DFT results

B2GP-PLYP-D3(BJ)//ωB97X-D3(BJ) predicts that the gas-phase dissociative ionization e⁻ + PhSH → Ph⁺ + SH + 2 e⁻ (parent molecule: benzenethiol) (remark: not checked against measurements) has a thermodynamic threshold (T = 0 K) of 11.87 eV.
rev-vdW-DF2 gives H₂ on PF₃-precovered Rh(111) (3.0 PF₃/nm²) (1.01 nm² cell) (remark: it may split as it lands) a q_ads (Bader) of 0.03 e, a change in work function due to adsorption of -0.14 eV and a largest harmonic frequency of the adsorbed species of 2201 1/cm.